{"formula": "ordered Cs0.5Rb0.5CdF3", "sg": "Fm-3m", "case": "uniaxial strain ∥ [111]: +1%", "xc": "PBE", "conduction-band effective mass [m0]": 0.42}
{"formula": "GaN4Sc2Y", "sg": "I-4m2", "xc": "PBEsol", "hole effective mass m_h* harmonically averaged over directions [m0]": 0.293}